Simulation summary

SrHN (I4mm)
functional: DFT-HSE06
calculated smallest direct gap: 3.045 eV

Ca2HgF6 (Immm), biaxially strained by +2.4% in the (001) plane, cell otherwise fixed
functional: DD-RSH-CAM
calculated band gap: 8.58 eV

Ti3NiN (Cmcm), in the Zr3NiN lattice
functional: DFT-PBEsol
density of states within about 0.2 eV of the Fermi level: 0.864 states/eV per atom

AgAlGeSe3S (P1)
functional: DFT-PBEsol
volume: 23.6 Å³ per atom

W2V2CN3 (Pm), in the Nb2V2CN3 lattice
functional: DFT-r2SCAN
mean distance to the nearest neighbour: 2.065 Å
mean distance from the W site to its 6 nearest neighbours: 2.188 Å

Y2C3N6 (C2/m), under biaxial strain of +2.4% in the (001) plane
functional: DFT-PBEsol
remark: without LO-TO splitting
top optical phonon: 2065 cm⁻¹

Zr4Al (I4/m)
functional: DFT-PBEsol
volume: 20.9 Å³ per atom

Cs3Ga3Sb2AsH3 (R3)
functional: LAK
energy of mixing from CsGaSbH and CsGaAsH in the P3m1 structure: 2.139 meV/atom